MgLaNi2Si2 (P-3m1) by DFT (r2SCAN) → mean density of states in a window of roughly ±0.2 eV centred on EF 0.598 states/eV per atom, intraband plasma frequency ωp (isotropic average) 4.431 eV, intraband plasma frequency ωp (E ∥ ab) 4.796 eV, c-axis Drude plasma frequency 3.591 eV, orientation-averaged ρλ product 11.99 10⁻¹⁶ Ω m², bulk resistivity × MFP, basal plane 10.25 10⁻¹⁶ Ω m²
Zr2TiS6 (C2/m) by rVV10 → formation energy per atom -1.6 eV/atom